The (100) surface of LaCoBN [P4/nmm] (16.6 Å film) was studied in HSE06, where its D(E) averaged from about 0.2 eV below to about 0.2 eV above EF equals 0.173 states/eV per atom.